Computed values

RhSeI (P21/m), sheet, 1 layer | LDA | cleavage energy: 0.2 J/m²
monoclinic S3Sb6Se2Te4 (Cm, no. 8), nanosheet, 2 layers | r²SCAN+D3(BJ) | cleavage energy: 0.3 J/m²
NaTaOCl4 (C2/m), sheet, 1 layer | r²SCAN+rVV10 | cleavage energy: 0.2 J/m²
monoclinic hafnium triselenide (P21/m, no. 11), nanosheet, 2 layers | HSE06+D3 | cleavage energy: 0.3 J/m²
γ-BrH4N, nanosheet, 2 layers | PET-OMat-S+D3(BJ) (machine-learned potential) | cleavage energy: 0.3 J/m²
rhombohedral HNbS2 (R3m, no. 160), nanosheet, 1 layer | rev-vdW-DF2 | cleavage energy: 0.4 J/m²
trigonal F2O6P2Sn (P-3, no. 147), nanosheet, 1 layer | LDA | cleavage energy: 0.3 J/m²
monoclinic Se6TeTi2 (C2/m, no. 12), nanosheet, 3 layers | SevenNet-0+D3(BJ) (machine-learned potential) | cleavage energy: 0.4 J/m²
BiAsSe3 (R3m), sheet, 2 layers | rVV10 | cleavage energy: 0.4 J/m²
rhombohedral cobaltic chloride (R-3, no. 148), nanosheet, 1 layer | r²SCAN+rVV10 | cleavage energy: 0.2 J/m²
alpha-ruthenium triiodide (R-3, no. 148), nanosheet, 2 layers | rVV10 | cleavage energy: 0.4 J/m²
monoclinic I4O3W2 (C2/m, no. 12), nanosheet, 1 layer | rVV10 | cleavage energy: 0.3 J/m²
rhombohedral As2Ge2Sr (R-3m, no. 166), nanosheet, 2 layers | rev-vdW-DF2 | cleavage energy: 0.8 J/m²
ilmenite-type O3SnTi (R-3, no. 148), nanosheet, 2 layers | r²SCAN+rVV10 | cleavage energy: 0.3 J/m²
monoclinic BiSb5Se6Te3 (Cm, no. 8), nanosheet, 2 layers | r²SCAN+D3(BJ) | cleavage energy: 0.3 J/m²
Pd3V2S8 (P-3m1), sheet, 2 layers | r²SCAN+D3(BJ)-ATM | cleavage energy: 0.4 J/m²